Calculated properties

Q: What does WC give for WSc₂Y₄O₁₂ in P1 (remark: doubtful: it includes the strain energy of another functional's geometry)?
A: The enthalpy of formation is -3.41 eV atom⁻¹.

Q: What does r²SCAN+rVV10 give for CoRuY₄ in I422?
A: The enthalpy of formation is -0.13 eV atom⁻¹.

Q: What does BEEF-vdW give for CoV₃Ta₂ in R3̄m?
A: The enthalpy of formation is -0.17 eV atom⁻¹.

Q: What does DFT (LDA) give for Al₄GaN₂As₃ in I4̄m2?
A: The enthalpy of formation is -0.63 eV atom⁻¹.

Task: estimate the hybrid DFT (HSE06) result for NbTi₂ZrGe₂ in P4mm (remark: doubtful: it includes the strain energy of another functional's geometry).
Answer: enthalpy of formation -0.70 eV atom⁻¹

Q: What does TPSS give for Zn₄HgS₃Te₂ in Imm2 (remark: doubtful: it includes the strain energy of another functional's geometry)?
A: The enthalpy of formation is -0.47 eV atom⁻¹.

Task: estimate the DFT (LDA) result for AlGaIn₃As₅ in Cm.
Answer: enthalpy of formation -0.28 eV atom⁻¹

Q: What does rVV10 give for La3H2FCl6 in Cm?
A: The enthalpy of formation is -2.41 eV atom⁻¹.

Q: What does DFT (LDA) give for ZrAlCN in R3m (remark: doubtful: it includes the strain energy of another functional's geometry)?
A: The enthalpy of formation is -0.96 eV atom⁻¹.

Task: estimate the LAK result for WGeSi in P4/mmm.
Answer: enthalpy of formation 0.03 eV atom⁻¹

Task: estimate the PET-MAD-S 1.6 (machine-learned potential) result for AgPdRhZr in Pmmm.
Answer: enthalpy of formation -0.56 eV atom⁻¹

Task: estimate the optPBE-vdW result for Lu₃YSb₂Te₂ in Cm (remark: doubtful: it includes the strain energy of another functional's geometry).
Answer: enthalpy of formation -1.14 eV atom⁻¹

Task: estimate the DFT (PBEsol) result for ZrTl₂Br₆ in C2/m.
Answer: enthalpy of formation -1.31 eV atom⁻¹

Q: What does hybrid DFT (HSE06) give for Al₃AgLa₃Ge₂ in P6̄2m?
A: The enthalpy of formation is -0.67 eV atom⁻¹.

Q: What does PET-OMat-S (machine-learned potential) give for Ni2CuSn in I-4m2?
A: The enthalpy of formation is -0.09 eV atom⁻¹.

Q: What does DFT (r2SCAN) give for CoMoP in P6̄2m?
A: The enthalpy of formation is -0.56 eV atom⁻¹.

Task: estimate the DFT (r2SCAN) result for LiAg2NbSe2S2 in P2.
Answer: enthalpy of formation -0.79 eV atom⁻¹

Task: estimate the DFT (PBEsol) result for AgSrSi₃ in I4mm.
Answer: enthalpy of formation -0.28 eV atom⁻¹

Q: What does revTPSS give for Ir₂NbTiCa in I4̄m2?
A: The enthalpy of formation is -0.45 eV atom⁻¹.

Q: What does r²SCAN+SOC give for CuHg₃ in I4/mmm?
A: The enthalpy of formation is 0.22 eV atom⁻¹.

Task: estimate the RPA@r²SCAN result for TlCr₂ in I4/mmm.
Answer: enthalpy of formation 0.51 eV atom⁻¹

Q: What does rev-vdW-DF2 give for Y2PdAg in P4/mmm?
A: The enthalpy of formation is -0.63 eV atom⁻¹.

Task: estimate the hybrid DFT (HSE06) result for BiAgOTe in P4/nmm.
Answer: enthalpy of formation -0.56 eV atom⁻¹

Q: What does MACE-MPA-0 (machine-learned potential) give for Al₂ScSi in I4̄m2?
A: The enthalpy of formation is -0.38 eV atom⁻¹.